Calculated properties

Task: estimate the r2SCAN result for the Cd<sub>Ga</sub>–Sn<sub>Ga</sub> center in GaN.
Answer: minimum computed energy of the pair at 4.5 Å relative to the pair at its shortest separation (total charge 0) 0.11 eV